Calculations on intermetallic MnPd6Pt (Fm-3m) with DFT-r2SCAN yield a shear modulus of 64.8 GPa, a Young's modulus of 174 GPa, a Poisson ratio of 0.34, a density of 12.3 g/cm³, a hydrostatic bulk modulus of 187 GPa and a universal anisotropy index of 0.79.
Calculations on Ba2Mn2As2O (C2/m) with DFT-r2SCAN yield a shear modulus of 33.5 GPa, a Young's modulus of 83.3 GPa, a Poisson ratio of 0.24, a density of 5.65 g/cm³, a hydrostatic bulk modulus of 53.7 GPa and a universal anisotropy index of 0.46.